CsRbN6 (space group R-3m) (window: 100 400) was studied in r2SCAN meta-GGA, where its strongest Raman line between 100 and 400 cm⁻¹ equals 113 cm⁻¹, its scattering efficiency of the strongest Raman line between 100 and 400 cm⁻¹ equals 1023.8 10⁻⁹ per cm and steradian, its scattering efficiency of all the Raman lines between 100 and 400 cm⁻¹, longitudinal ones aside equals 1025.3 10⁻⁹ per cm and steradian, its share of the strongest Raman line between 100 and 400 cm⁻¹ in the spectrum's area equals 94 % and its highest vibration at Γ, without the longitudinal shift equals 2201 cm⁻¹.